First-principles data

[r2SCAN with HSE06 band edges] rhombohedral BaTiO₃, Ru atom occupying a Ti lattice site (Ru_Ti): zero phonon line (hole capture at charge 0) = 2.19 eV, relaxation energy (hole capture at charge 0) = 0.84 eV, mean phonon energy (hole capture at charge 0) = 70 meV, lower bound on the Huang Rhys factor (hole capture at charge 0) = 11.9, classical barrier to nonradiative capture (hole capture at charge 0) = 0.54 eV, emission peak if radiative (hole capture at charge 0) = 1.35 eV
[HSE06 hybrid DFT] Sr₂GaAlSe₅ (strontium gallium aluminum selenide) (#36), vacant Ga site (Va_Ga) (remark: further charges may be stable): transition level above valence band (+3/+1) = 0.51 eV, transition level below conduction band (+3/+1) = 1.75 eV, transition level above valence band (+1/-1) = 0.74 eV, transition level below conduction band (+1/-1) = 1.53 eV, transition level above valence band (-1/-3) = 1.50 eV, transition level below conduction band (-1/-3) = 0.77 eV
[r2SCAN with HSE06 band edges] triclinic WO3 (P-1), O vacancy, site 2i at 0.22 0.03 1.01, in the growth that favours it most (remark: further charges may be stable): formation energy with Fermi level in mid gap = -1.13 eV
[r2SCAN with HSE06 band edges] Rb₂Cd(SeO₃)₂ (#166), vacant Cd site (Va_Cd) (remark: further charges may be stable): unpaired electrons (charge +3) = 1, unpaired electrons (charge +2) = 0.00, unpaired electrons (charge -1) = 1, unpaired electrons (charge -2) = 0.00
[HSE06 hybrid DFT] Sr₂MnGaO₅ (strontium manganese gallium oxide) (#46), (110) facet, terminated by a half layer of Mn, with SrO beneath, from the bulk band edges: ionization potential = 5.15 eV
[r2SCAN meta-GGA] Sc₅As₄Te (#71), neutral vacant As site (Va_As), site 4j at 0.5 0 0.1, As-rich: formation energy = 3.70 eV
[HSE06 hybrid DFT] BiIn₂GaS₆ (bismuth indium gallium sulfide) (#11), vacant Ga site (Va_Ga) (remark: further charges may be stable): transition level above valence band (+3/+1) = 1.02 eV, transition level below conduction band (+3/+1) = 1.70 eV, transition level above valence band (+1/-1) = 1.49 eV, transition level below conduction band (+1/-1) = 1.23 eV, transition level above valence band (-1/-3) = 1.66 eV, transition level below conduction band (-1/-3) = 1.06 eV
[r2SCAN+rVV10] HfGe₂F₈ (201) surface (#12), Ge-terminated, with 2 F and F beneath: filled surface states above valence top = 0.14 eV, tensile surface stress averaged over directions = 0.3 N/m